Formula; Space group; System; Method; Paramagnetic-state electrical resistivity at 600 K from dynamical mean-field theory [μΩ·cm]
O₂V; Pbcn; j: 0.9, double counting: following, bands: r2scan, kelvin: 600; r²SCAN+DMFT at 600 K with J = 0.9 eV, paramagnetic, with an assumed rate for phonons; 377